First-principles data

Within r2SCAN meta-GGA, HgCa$_2$O$_2$Cl$_2$ (C2/m, No. 12) is found to have an electron effective mass of 0.67 mₑ.